Calculations on the ClF$_3$ + chlorinated monoclinic HfO$_2$(-111) system with 2.3 terminal and 6.9 bridging Cl per nm² (adsorbed without dissociation, 0.76/nm²) with RPBE-D3//r2SCAN+rVV10 (remark: not checked against measurements; partly dissociated, with a bond stretched by over 18%; at best metastable, as a reacted form is lower in r2SCAN+rVV10) yield an adsorption energy (negative if bound) of -0.27 eV.